[r2SCAN+rVV10] vacuum-separated Hf₀.₅Zr₀.₅O₂ (111) slab containing 5 cation planes and constructed from the nonpolar orthorhombic structure (space group Pbcn), indexed on a 4.9 × 5.7 × 5.2 Å cell, Hf and Zr in alternate planes, at -1.5% biaxial strain, bare (remark: not checked against measurements; it may have no barrier to the lower form; only metastable): surface stress along the 7.08 Å cell edge (tensile positive) = 6.46 N/m, in-plane surface stress normal to the 7.08 Å lattice vector (positive = tensile) = 5.98 N/m, shear surface stress along the 7.08 Å cell edge (absolute value) = 3.30 N/m